Calculated properties

Crystal, Case, Method, Remark, Result
amorphous In-Ga-Zn-O (In:Ga:Zn = 3:1:1), "O atom (neighbours Ga at 1.86 Å (which has 4 O), In at 2.03 Å (4 O), Zn at 2.07 Å (4 O); 2.88 Å from the defect) at an O vacancy (charge +2; the missing O was bonded to 4 In; nearest metals In at 2.2 Å, In at 2.5 Å, In at 2.6 Å, In at 2.7 Å and In at 3.1 Å), 1 eV broadening, energies calibrated against the measured ZnO peak", LAK with a full core hole on r2SCAN geometries, not checked against measurements; a learned potential made the glass, "O K-edge XAS peak cross-section (1st of 4 peaks) 0.27 Mb; σ_peak (O K-edge, 2nd of 4 peaks) 1.04 Mb; O K-edge absorption cross section at the 3rd of 4 peaks 0.55 Mb; absolute height of the 4th of 4 oxygen K-edge XAS peaks 0.48 Mb"
amorphous In-Ga-Zn oxide (In:Ga:Zn = 1:1:4), "O atom (neighbours Ga at 1.90 Å (which has 4 O), Ga at 1.93 Å (4 O), Zn at 2.04 Å (4 O), In at 2.33 Å (5 O); 3.16 Å from the defect) at an O vacancy (charge 0; the missing O was bonded to 2 In and 2 Zn; nearest metals In at 1.5 Å, Zn at 1.8 Å, Zn at 2.2 Å, Ga at 3.0 Å and In at 3.1 Å), 1 eV broadening, energy scale calibrated to ZnO's measured peak", r2SCAN with half a core hole, not checked against measurements; a learned potential made the glass, "O K-edge XAS peak cross-section (1st of 2 peaks) 1.05 Mb; σ_peak (O K-edge, 2nd of 2 peaks) 1.08 Mb"
amorphous In-Ga-Zn-O (In:Ga:Zn = 1:3:6), "O atom (neighbours Zn at 1.92 Å (which has 4 O), Zn at 1.97 Å (4 O), Ga at 2.03 Å (5 O), In at 2.23 Å (6 O)), no defects, quench #5, broadening = 1 eV, energy calibrated to expt. ZnO peak", r2SCAN with half a core hole, not checked against measurements; a learned potential made the glass, absorption cross-section at the only O K-edge peak 1.12 Mb
amorphous indium zinc oxide with an atomic In:Zn ratio of 1:1, "O atom (of a hydroxyl; neighbours Zn at 2.18 Å (which has 5 O), In at 2.24 Å (5 O), In at 2.25 Å (5 O); H at 0.986 Å; 0.99 Å from the defect) at interstitial H (charge +1; as a hydroxyl; nearest metals Zn at 2.3 Å, Zn at 2.3 Å, Zn at 2.6 Å, In at 2.6 Å and In at 2.8 Å), 1 eV broadening, energies calibrated against the measured ZnO peak", r2SCAN with a full core hole, not checked against measurements; a learned potential made the glass, absorption cross-section at the only O K-edge peak 1.23 Mb
amorphous gallium zinc oxide with an atomic Ga:Zn ratio of 1:1, "O atom (neighbours Ga at 1.81 Å (which has 4 O), Zn at 1.90 Å (4 O), Zn at 1.99 Å (4 O)), no defects, quench #6, broadening = 1 eV, energy calibrated to expt. ZnO peak", r2SCAN with a full core hole, not checked against measurements; a learned potential made the glass, "O K-edge XAS peak cross-section (1st of 2 peaks) 1.32 Mb; σ_peak (O K-edge, 2nd of 2 peaks) 0.46 Mb"
amorphous indium gallium oxide with an atomic In:Ga ratio of 1:2, "O atom (of a hydroxyl; neighbours Ga at 1.85 Å (which has 4 O), In at 2.20 Å (6 O); H at 1.003 Å; 1.0 Å from the defect) at interstitial H (charge +1; as a hydroxyl; nearest metals Ga at 2.4 Å, Ga at 2.5 Å, In at 2.6 Å, Ga at 2.9 Å and In at 3.3 Å), 1 eV broadening, energies calibrated against the measured ZnO peak", r2SCAN with half a core hole, not checked against measurements; a learned potential made the glass; includes a lasting rearrangement of the glass, "O K-edge XAS peak cross-section (1st of 4 peaks) 0.79 Mb; σ_peak (O K-edge, 2nd of 4 peaks) 0.94 Mb; O K-edge absorption cross section at the 3rd of 4 peaks 1.20 Mb; absolute height of the 4th of 4 oxygen K-edge XAS peaks 1.20 Mb"
amorphous gallium zinc oxide with an atomic Ga:Zn ratio of 1:2, "O atom (neighbours Zn at 1.89 Å (which has 2 O), Zn at 1.92 Å (4 O), Zn at 1.95 Å (4 O); 2.8 Å from the defect) at an O vacancy (charge 0; the missing O was bonded to 4 Zn; nearest metals Zn at 1.4 Å, Zn at 1.4 Å, Zn at 1.7 Å, Zn at 3.1 Å and Zn at 3.4 Å), 1 eV broadening, energies calibrated against the measured ZnO peak", r2SCAN with a full core hole, not checked against measurements; a learned potential made the glass, "O K-edge XAS peak cross-section (1st of 3 peaks) 0.91 Mb; σ_peak (O K-edge, 2nd of 3 peaks) 1.00 Mb; O K-edge absorption cross section at the 3rd of 3 peaks 0.52 Mb"
amorphous indium gallium oxide with an atomic In:Ga ratio of 2:1, "O atom (neighbours Ga at 1.88 Å (which has 5 O), Ga at 1.98 Å (6 O), In at 2.18 Å (5 O), In at 2.50 Å (4 O); 2.75 Å from the defect) at an O vacancy (charge 0; the missing O was bonded to 4 In; nearest metals In at 1.6 Å, In at 2.2 Å, In at 2.2 Å, In at 2.6 Å and In at 3.6 Å), 1 eV broadening, energies calibrated against the measured ZnO peak", LAK with a full core hole on r2SCAN geometries, not checked against measurements; a learned potential made the glass, "O K-edge XAS peak cross-section (1st of 3 peaks) 0.93 Mb; σ_peak (O K-edge, 2nd of 3 peaks) 0.54 Mb; O K-edge absorption cross section at the 3rd of 3 peaks 0.76 Mb"
amorphous indium gallium oxide with an atomic In:Ga ratio of 1:5, "O atom (neighbours Ga at 1.88 Å (which has 5 O), Ga at 1.89 Å (5 O), Ga at 1.98 Å (4 O); 2.93 Å from the defect) at an O vacancy (charge 0; the missing O was bonded to 3 Ga; nearest metals Ga at 1.4 Å, Ga at 1.7 Å, Ga at 2.8 Å, Ga at 3.1 Å and Ga at 3.3 Å), 1 eV broadening, energies calibrated against the measured ZnO peak", r2SCAN with half a core hole, not checked against measurements; a learned potential made the glass; includes a lasting rearrangement of the glass, "O K-edge XAS peak cross-section (1st of 4 peaks) 0.80 Mb; σ_peak (O K-edge, 2nd of 4 peaks) 0.70 Mb; O K-edge absorption cross section at the 3rd of 4 peaks 0.97 Mb; absolute height of the 4th of 4 oxygen K-edge XAS peaks 1.24 Mb"
low-density a-InGaZnO₄ model with ρ = 4.75 g·cm⁻³, "O atom (neighbours Ga at 1.77 Å (which has 4 O), Ga at 1.79 Å (4 O); 2.46 Å from the defect) at an O vacancy (charge 0; the missing O was bonded to 1 In, 2 Ga and 1 Zn; nearest metals Ga at 1.6 Å, In at 2.1 Å, Ga at 2.2 Å, Zn at 2.5 Å and Ga at 2.9 Å), 1 eV broadening, energies calibrated against the measured ZnO peak", LAK with a full core hole on r2SCAN geometries, not checked against measurements; a learned potential made the glass, "O K-edge XAS peak cross-section (1st of 4 peaks) 0.89 Mb; σ_peak (O K-edge, 2nd of 4 peaks) 0.76 Mb; O K-edge absorption cross section at the 3rd of 4 peaks 0.42 Mb; absolute height of the 4th of 4 oxygen K-edge XAS peaks 0.38 Mb"
amorphous In-Zn oxide (In:Zn = 5:1), "O atom (neighbours In at 2.10 Å (which has 5 O), In at 2.18 Å (5 O), In at 2.33 Å (6 O)), defect-free, quenched sample 1, rearranged to a lower form, 1 eV broadening, energy scale calibrated to ZnO's measured peak", LAK with a full core hole on r2SCAN geometries, not checked against measurements; a learned potential made the glass, "O K-edge XAS peak cross-section (1st of 3 peaks) 1.02 Mb; σ_peak (O K-edge, 2nd of 3 peaks) 0.62 Mb; O K-edge absorption cross section at the 3rd of 3 peaks 0.37 Mb"
amorphous In-Ga-Zn-O (In:Ga:Zn = 1:4:1), "O atom (of a hydroxyl; neighbours Zn at 1.90 Å (which has 4 O), Zn at 1.95 Å (4 O), Ga at 2.26 Å (5 O); H at 1.005 Å; 1.01 Å from the defect) at interstitial H (charge +1; as a hydroxyl; nearest metals Ga at 2.3 Å, Zn at 2.4 Å, Zn at 2.4 Å, Ga at 2.7 Å and Ga at 3.0 Å), 1 eV broadening, energies calibrated against the measured ZnO peak", r2SCAN with half a core hole, not checked against measurements; a learned potential made the glass, "O K-edge XAS peak cross-section (1st of 3 peaks) 0.77 Mb; σ_peak (O K-edge, 2nd of 3 peaks) 1.52 Mb; O K-edge absorption cross section at the 3rd of 3 peaks 0.58 Mb"